Calculated properties

Within DFT (r2SCAN), BaNb4O5F (P4/mmm) is found to have a principal EFG component Vzz at the Ba site of -7.72 ×10²¹ V/m², a η of the EFG at Ba of 0.00, an absolute value of the nuclear quadrupole coupling constant of barium of 44.1 MHz, a highest zero-field quadrupole resonance frequency of the Ba nuclei of 22.0 MHz, a principal EFG component Vzz at the F site of 6.28 ×10²¹ V/m² and a η of the EFG at F of 0.00.
ThAgNaBr6 (P4_2nm, #102) was studied in r²SCAN+rVV10, where its principal EFG component Vzz at the Th site equals -3.77 ×10²¹ V/m², its η of the EFG at Th equals 0.74, its absolute value of the nuclear quadrupole coupling constant of thorium equals 284 MHz and its highest zero-field quadrupole resonance frequency of the Th nuclei equals 78.4 MHz.
Sr8AgGa2 (C2/m) was studied in DFT (r2SCAN), where its principal EFG component Vzz at the Ag site equals 3.92 ×10²¹ V/m², its η of the EFG at Ag equals 0.81, its principal EFG component Vzz at the Ga site equals -4.68 ×10²¹ V/m², its η of the EFG at Ga equals 0.59, its absolute value of the nuclear quadrupole coupling constant of gallium equals 19.4 MHz and its highest zero-field quadrupole resonance frequency of the Ga nuclei equals 10.2 MHz.
Within r²SCAN+rVV10, Ra2OIF (C2/m) is found to have a principal EFG component Vzz at the O site of 1.16 ×10²¹ V/m², a η of the EFG at O of 0.87, an absolute value of the nuclear quadrupole coupling constant of oxygen of 0.720 MHz, a highest zero-field quadrupole resonance frequency of the O nuclei of 0.195 MHz, a principal EFG component Vzz at the I site of 3.75 ×10²¹ V/m² and a η of the EFG at I of 0.90.
AgY2KS4 (Cmcm, #63) was studied in DFT (r2SCAN), where its principal EFG component Vzz at the Y site equals 1.77 ×10²¹ V/m² and its η of the EFG at Y equals 0.33.
SrAlSiN3 (P21) was studied in DFT (r2SCAN), where its principal EFG component Vzz at the Sr site equals -3.68 ×10²¹ V/m², its η of the EFG at Sr equals 0.44, its absolute value of the nuclear quadrupole coupling constant of strontium equals 27.2 MHz, its highest zero-field quadrupole resonance frequency of the Sr nuclei equals 4.45 MHz, its principal EFG component Vzz at the Al site equals 1.28 ×10²¹ V/m² and its η of the EFG at Al equals 0.65.
NbTa3Se2 (P4mm, #99) was studied in r²SCAN+rVV10, where its principal EFG component Vzz at the Nb site equals 1.04 ×10²¹ V/m², its η of the EFG at Nb equals 0.00, its absolute value of the nuclear quadrupole coupling constant of niobium equals 8.02 MHz and its highest zero-field quadrupole resonance frequency of the Nb nuclei equals 1.34 MHz.
IrRhCo6 (P-6m2, #187) was studied in DFT (r2SCAN), where its principal EFG component Vzz at the Rh site equals 0.03 ×10²¹ V/m².
Within DFT (r2SCAN), AlGa2Sr2 (C2/m, #12) is found to have a principal EFG component Vzz at the Al site of 0.53 ×10²¹ V/m², a η of the EFG at Al of 0.79, an absolute value of the nuclear quadrupole coupling constant of aluminum of 1.87 MHz and a highest zero-field quadrupole resonance frequency of the Al nuclei of 0.511 MHz.
Within r²SCAN+rVV10, GaICl (C2/m, #12) is found to have a principal EFG component Vzz at the Ga site of -12.2 ×10²¹ V/m², a η of the EFG at Ga of 0.51, an absolute value of the nuclear quadrupole coupling constant of gallium of 50.3 MHz, a highest zero-field quadrupole resonance frequency of the Ga nuclei of 26.2 MHz, a principal EFG component Vzz at the I site of -48.4 ×10²¹ V/m² and a η of the EFG at I of 0.38.
Within r²SCAN+rVV10, AgTlRb2Cl4 (Cmcm, #63) is found to have a principal EFG component Vzz at the Rb site of 2.56 ×10²¹ V/m², a η of the EFG at Rb of 0.37, an absolute value of the nuclear quadrupole coupling constant of rubidium of 8.28 MHz, a highest zero-field quadrupole resonance frequency of the Rb nuclei of 4.23 MHz, a principal EFG component Vzz at the Tl site of -5.47 ×10²¹ V/m² and a η of the EFG at Tl of 0.05.
Within DFT (r2SCAN), Bi2AuPd8 (C2/m, #12) is found to have a principal EFG component Vzz at the Bi site of -14.4 ×10²¹ V/m², a η of the EFG at Bi of 0.60, an absolute value of the nuclear quadrupole coupling constant of bismuth of 147 MHz and a highest zero-field quadrupole resonance frequency of the Bi nuclei of 23.8 MHz.
C3H5N3S (P2_1/c, #14) was studied in r²SCAN+rVV10, where its principal EFG component Vzz at the S site equals 15.9 ×10²¹ V/m², its η of the EFG at S equals 0.88, its absolute value of the nuclear quadrupole coupling constant of sulfur equals 26.7 MHz and its highest zero-field quadrupole resonance frequency of the S nuclei equals 15.0 MHz.
Zn16AgLa2 (R3m, #160) was studied in DFT (r2SCAN), where its principal EFG component Vzz at the Ag site equals -0.86 ×10²¹ V/m² and its η of the EFG at Ag equals 0.00.
SrLa4Pt4 (I4/m) was studied in DFT (r2SCAN), where its principal EFG component Vzz at the Sr site equals 7.81 ×10²¹ V/m², its η of the EFG at Sr equals 0.00, its absolute value of the nuclear quadrupole coupling constant of strontium equals 57.6 MHz, its highest zero-field quadrupole resonance frequency of the Sr nuclei equals 9.60 MHz, its principal EFG component Vzz at the La site equals 5.26 ×10²¹ V/m² and its η of the EFG at La equals 0.09.
Ga4Ta3Zr2 (P2_1/c, #14) was studied in DFT (r2SCAN), where its principal EFG component Vzz at the Zr site equals -3.46 ×10²¹ V/m², its η of the EFG at Zr equals 0.76, its absolute value of the nuclear quadrupole coupling constant of zirconium equals 14.7 MHz and its highest zero-field quadrupole resonance frequency of the Zr nuclei equals 4.05 MHz.
Ag2Na3HP4O14 (P-1, #2) was studied in DFT (r2SCAN), where its principal EFG component Vzz at the Ag site equals -5.76 ×10²¹ V/m², its η of the EFG at Ag equals 0.61, its principal EFG component Vzz at the H site equals 0.52 ×10²¹ V/m², its η of the EFG at H equals 0.68, its absolute value of the nuclear quadrupole coupling constant of hydrogen equals 0.036 MHz and its highest zero-field quadrupole resonance frequency of the H nuclei equals 0.033 MHz.
Co5MgY2B2 (P4/mbm, #127) was studied in DFT (r2SCAN), where its principal EFG component Vzz at the Y site equals 14.4 ×10²¹ V/m², its η of the EFG at Y equals 0.37, its principal EFG component Vzz at the Mg site equals 0.36 ×10²¹ V/m², its η of the EFG at Mg equals 0.32, its absolute value of the nuclear quadrupole coupling constant of magnesium equals 1.73 MHz and its highest zero-field quadrupole resonance frequency of the Mg nuclei equals 0.510 MHz.
Sr2NiF8 (C2/m) was studied in r²SCAN+U, where its principal EFG component Vzz at the Sr site equals 9.95 ×10²¹ V/m², its η of the EFG at Sr equals 0.21, its absolute value of the nuclear quadrupole coupling constant of strontium equals 73.4 MHz, its highest zero-field quadrupole resonance frequency of the Sr nuclei equals 12.2 MHz, its principal EFG component Vzz at the Ni site equals -5.61 ×10²¹ V/m² and its η of the EFG at Ni equals 0.07.
FeSnB2O6 (P-1, #2) was studied in r²SCAN+U, where its principal EFG component Vzz at the Fe site equals 19.7 ×10²¹ V/m², its η of the EFG at Fe equals 0.04, its principal EFG component Vzz at the Sn site equals -2.56 ×10²¹ V/m², its η of the EFG at Sn equals 0.29, its principal EFG component Vzz at the B site equals 2.78 ×10²¹ V/m² and its η of the EFG at B equals 0.02.
AlCuFrF6 (Imma, #74) was studied in DFT (r2SCAN), where its principal EFG component Vzz at the Al site equals 1.74 ×10²¹ V/m², its η of the EFG at Al equals 0.04, its absolute value of the nuclear quadrupole coupling constant of aluminum equals 6.16 MHz and its highest zero-field quadrupole resonance frequency of the Al nuclei equals 1.85 MHz.
Within DFT (r2SCAN), InPtBiO6 (P4_2nm, #102) is found to have a principal EFG component Vzz at the Bi site of 13.7 ×10²¹ V/m², a η of the EFG at Bi of 0.71, an absolute value of the nuclear quadrupole coupling constant of bismuth of 140 MHz, a highest zero-field quadrupole resonance frequency of the Bi nuclei of 22.3 MHz, a principal EFG component Vzz at the In site of 6.36 ×10²¹ V/m² and a η of the EFG at In of 0.74.
RuZr2Si2 (C2/m, #12) was studied in DFT (r2SCAN), where its principal EFG component Vzz at the Ru site equals 4.41 ×10²¹ V/m², its η of the EFG at Ru equals 0.03, its absolute value of the nuclear quadrupole coupling constant of ruthenium equals 49.1 MHz and its highest zero-field quadrupole resonance frequency of the Ru nuclei equals 14.7 MHz.
Within DFT (r2SCAN), Sr2Pd3Zn5 (Ibam) is found to have a principal EFG component Vzz at the Sr site of 1.37 ×10²¹ V/m², a η of the EFG at Sr of 0.43, an absolute value of the nuclear quadrupole coupling constant of strontium of 10.1 MHz and a highest zero-field quadrupole resonance frequency of the Sr nuclei of 1.66 MHz.
Within DFT (r2SCAN), Al3Ir2Mg2 (C2/m, #12) is found to have a principal EFG component Vzz at the Mg site of -2.33 ×10²¹ V/m², a η of the EFG at Mg of 0.28, an absolute value of the nuclear quadrupole coupling constant of magnesium of 11.2 MHz and a highest zero-field quadrupole resonance frequency of the Mg nuclei of 3.32 MHz.
Within DFT (r2SCAN), SnAu3Pd4 (I4/mmm, #139) is found to have a principal EFG component Vzz at the Pd site of -4.69 ×10²¹ V/m², a η of the EFG at Pd of 0.09, an absolute value of the nuclear quadrupole coupling constant of palladium of 74.8 MHz, a highest zero-field quadrupole resonance frequency of the Pd nuclei of 22.4 MHz, a principal EFG component Vzz at the Sn site of -7.40 ×10²¹ V/m² and a η of the EFG at Sn of 0.00.
Within DFT (r2SCAN), RuCdBa2O6 (C2/m, #12) is found to have a principal EFG component Vzz at the Ru site of 0.37 ×10²¹ V/m², a η of the EFG at Ru of 0.52, an absolute value of the nuclear quadrupole coupling constant of ruthenium of 4.11 MHz and a highest zero-field quadrupole resonance frequency of the Ru nuclei of 1.18 MHz.
PtRhCaSi2 (I-4m2, #119) was studied in DFT (r2SCAN), where its principal EFG component Vzz at the Ca site equals -0.97 ×10²¹ V/m², its η of the EFG at Ca equals 0.00, its absolute value of the nuclear quadrupole coupling constant of calcium equals 0.953 MHz, its highest zero-field quadrupole resonance frequency of the Ca nuclei equals 0.204 MHz, its principal EFG component Vzz at the Rh site equals -3.64 ×10²¹ V/m² and its η of the EFG at Rh equals 0.00.
Ga2FeGeO6 (C2/c, #15) was studied in r²SCAN+U, where its principal EFG component Vzz at the Ge site equals -7.32 ×10²¹ V/m², its η of the EFG at Ge equals 0.11, its absolute value of the nuclear quadrupole coupling constant of germanium equals 34.7 MHz and its highest zero-field quadrupole resonance frequency of the Ge nuclei equals 5.78 MHz.
Within DFT (r2SCAN), SrZn(OH)4·H2O (P-1, #2) is found to have a principal EFG component Vzz at the Sr site of 2.87 ×10²¹ V/m², a η of the EFG at Sr of 0.61, an absolute value of the nuclear quadrupole coupling constant of strontium of 21.2 MHz, a highest zero-field quadrupole resonance frequency of the Sr nuclei of 3.42 MHz, a principal EFG component Vzz at the Zn site of -2.75 ×10²¹ V/m² and a η of the EFG at Zn of 0.86.
Within DFT (r2SCAN), V2EuO6 (C2/m, #12) is found to have a principal EFG component Vzz at the V site of -3.62 ×10²¹ V/m², a η of the EFG at V of 0.60, an absolute value of the nuclear quadrupole coupling constant of vanadium of 4.55 MHz and a highest zero-field quadrupole resonance frequency of the V nuclei of 0.938 MHz.
CoTa (P6_3/mmc, #194) was studied in DFT (r2SCAN), where its principal EFG component Vzz at the Co site equals -1.96 ×10²¹ V/m², its η of the EFG at Co equals 0.36, its absolute value of the nuclear quadrupole coupling constant of cobalt equals 19.9 MHz and its highest zero-field quadrupole resonance frequency of the Co nuclei equals 4.21 MHz.